Y2Sc3N5 (space group C2/m)
functional: DFT-PBE
remark: doubtful: it includes the strain energy of another functional's geometry
heat of formation: -1.84 eV per atom